We ran r²SCAN+rVV10//rev-vdW-DF2 on NH<sub>3</sub>* + I* → NH<sub>2</sub>* + HI* on Ru/Si-terminated CsCl-type RuSi(110) (remark: not checked against measurements) and found that its reaction energy (each species adsorbed separately) is 1.82 eV.
We ran optB88-vdW//rev-vdW-DF2 on cleavage of hydrogen from surface-bound C<sub>2</sub>H<sub>6</sub>, with C<sub>2</sub>H<sub>5</sub> and H both staying adsorbed, on C54-TiSi<sub>2</sub>(111) terminated by silicon (remark: not checked against measurements) and found that its reaction energy (each species adsorbed separately) is 0.18 eV.
When the loss of one H atom from adsorbed N(CH<sub>3</sub>)<sub>3</sub> to the Mo(110) surface, leaving CH<sub>3</sub>N(CH<sub>2</sub>)CH<sub>3</sub>* and H* is calculated with rev-vdW-DF2 (remark: not checked against measurements), the reaction energy (each species adsorbed separately) is -0.74 eV.
When the reaction CH2CCH* + O* → CH2CC* + OH* on Ir(211) is calculated with rev-vdW-DF2 (remark: not checked against measurements), the reaction energy (each species adsorbed separately) is -0.12 eV.
When the reaction Si-C + H2O → Si-OH + H-C of one molecule with one Si-C bond in hydrogenated amorphous silicon carbonitride (SiCN:H) with 21% H (modelled as Si46N32C26H28) (at one 1.92 Å bond picked for a low transition state, with the attacked Si bonded to 1 H, 1 N and 2 C, and the leaving C to 1 H and 3 Si at angles of 97°, 112° and 133° to the bond) is calculated with r²SCAN on r²SCAN+rVV10 geometries (remark: the same calculation in r2SCAN+rVV10 missed its lab check on reaction energies; the glass is a bond-switching model; this glass's gap and easiest reactions may be those of defects), the reaction energy (from the free gas and the empty glass, negative if favourable) is -1.07 eV.
When the reaction CoCp2 → C10H9Co* + H* (by C-H scission; CoCp2 = bis(cyclopentadienyl)cobalt) at a full inhibitor layer of aniline (bound by aniline → C6H6N* + ½ H2; 5.4 per nm²), less one molecule per cell, on bare Cu(111) slab (slab cell with a surface area of 1.48 nm²) is calculated with rev-vdW-DF2//r²SCAN+rVV10 (remark: not checked against measurements), the reaction energy (from the separated reactants to the adsorbed products) is 2.57 eV.
We ran optB88-vdW//rev-vdW-DF2 on the reaction CoI* → Co* + I* on Co/Si-terminated CoSi(100) (remark: this method puts whole depositions too far uphill) and found that its reaction energy (each species adsorbed separately) is 0.76 eV.
We ran r²SCAN+rVV10//rev-vdW-DF2 on the reaction CCO* → C2* + O* on Ru(10-11) (remark: not checked against measurements) and found that its reaction energy (each species adsorbed separately) is -0.36 eV.